Calculated properties

cubic potassium aluminate (space group Fd3̄m) by PBEsol (remark: doubtful) => direction-averaged hole mass mh (harmonic mean) 1.732 mₑ
alpha-silicon nitride, (0001) plane strained biaxially by -3% by GFN1-xTB (tight binding) => direction-averaged hole mass mh (harmonic mean) 3.447 mₑ, strain-induced change in total energy 22.75 meV/atom, ⟨σ∥⟩ (tension positive) -10.74 GPa
rhombohedral Hf₂Zr₂SnO₁₀ (space group R3̄m) by PBEsol => direction-averaged hole mass mh (harmonic mean) 0.857 mₑ
Ga5AlPAs5 (space group P3m1), +1.5% uniaxial strain along [1-100], other dimensions held by PBE => direction-averaged hole mass mh (harmonic mean) 0.084 mₑ, strain-induced change in total energy 1.825 meV/atom, uniaxial stress σ (positive in tension) 1.818 GPa
sinoite (disilicon dinitride oxide) by MS2 => direction-averaged hole mass mh (harmonic mean) 2.384 mₑ
BaSr2Zr3O9 (space group Cmmm) by WC (remark: doubtful) => direction-averaged hole mass mh (harmonic mean) 1.214 mₑ
calcite-type aluminum orthoborate by PBEsol => direction-averaged hole mass mh (harmonic mean) 1.250 mₑ
trigonal WMoS₃Se (space group P3m1), +2.4% biaxial strain parallel to (0001), zero out-of-plane strain by LAK => direction-averaged hole mass mh (harmonic mean) 0.655 mₑ
CuAlBr4 (space group Cmmm) by LDA (remark: doubtful) => direction-averaged hole mass mh (harmonic mean) 1.083 mₑ
Sr2ZrTiO6 (space group P4mm), at 4 GPa by PW91+U (remark: doubtful) => direction-averaged hole mass mh (harmonic mean) 1.276 mₑ
Ge3Si3N8 (space group P-6) by PBE (remark: doubtful) => direction-averaged hole mass mh (harmonic mean) 5.999 mₑ
orthorhombic SnGeSi₂O₈ (space group Cmm2), (100) plane strained biaxially by +1.6% by r2SCAN => direction-averaged hole mass mh (harmonic mean) 1.451 mₑ